Simulation summary

- SnCdSe₂ [P4/mmm]: DFT-PBEsol lattice constant a 4.094 Å, lattice constant c 5.781 Å, density 6.669 g/cm³, mean distance to the nearest neighbour 2.891 Å, shortest distance between two atoms 2.891 Å
- Hf₆CuZn₅ [C2/m], substitutional Au on the Zn site (site 1 of 3), sublattice concentration 1/10: DFT (r2SCAN) lattice constant a 8.075 Å, lattice constant b 13.85 Å, lattice constant c 4.619 Å, mean distance from the doped site to its 8 nearest neighbours 2.881 Å, change in volume per atom 0.924 %